Simulation summary

When CoFe₂Pd (R3m) is calculated with PET-OMat-S (machine-learned potential), the formation energy per atom is 0.09 eV per atom. When HgPb₂Se₂Te (Immm) is calculated with r²SCAN+rVV10 (remark: doubtful: it includes the strain energy of another functional's geometry), the formation energy per atom is -0.42 eV per atom. When N₅Sc₃Y₂ (I4/mmm) is calculated with optB86b-vdW, the atomic volume is 12.7 Å³ per atom. When ordered Ge₁.₅Si₁.₅N₄ (P31c) is calculated with GLLB-SC, the electron effective mass is 0.38 mₑ. When Ba2TiSnO6 (P4/mmm) is calculated with GW (G0W0 from PBE), the calculated lowest direct bandgap is 3.079 eV. When Cu₂GaO₄Sc (C2/m) is calculated with GGA-PBE (remark: doubtful: it includes the strain energy of another functional's geometry), the formation energy per atom is -1.77 eV per atom. We ran PET-OMat-S (machine-learned potential) on MoP₂V (P3m1) and found that its bulk modulus K is 185 GPa. We ran DFT-LDA on CuScO2 (P4/mmm) and found that its D(E) averaged from about 0.2 eV below to about 0.2 eV above E_F is 0.303 states/eV per atom and its average Fermi velocity is 5.067 10⁵ m/s.